DFT results

Within HSE06 hybrid DFT, a vanadium-on-Si substitution in Si2N2O [Cmc21] (charge 0, spin 1/2, about C1 symmetry) is found to have a spin population summed over all N atoms of 0.00 electrons, a spin population summed over all O atoms of 0.01 electrons, a spin population summed over all Si atoms of 0.03 electrons and a spin population summed over all V atoms of 0.96 electrons.